Calculated properties

Calculations on Hf₃Co₈Pd (R3m, #160) with r2SCAN+SOC yield a magneto-crystalline anisotropy energy density K_MCA of 1.42 MJ/m³, a magnetocrystalline energy of 0.18 meV per magnetic atom, a μ₀H_K of 4.7 T, a dimensionless magnetic hardness (κ) of 1.76 and a theoretical maximum energy product of 115 kJ/m³.